DFT results

Task: estimate the DFT-r2SCAN result for Hf₂Al₂PbC₃ (space group R3̄m).
Answer: mean atomic volume 14.9 A^3/atom

Task: estimate the r²SCAN+rVV10 result for Ti₃Te₂S₄ (space group P3̄m1).
Answer: mean atomic volume 21.6 A^3/atom

Task: estimate the HSEsol result for Mg8AlTe6Se3 (space group P1).
Answer: mean atomic volume 30.1 A^3/atom

Q: What does DFT-r2SCAN give for SrSc₃₄O₃N₃₂ (space group I4/m)?
A: The mean atomic volume is 11.5 A^3/atom.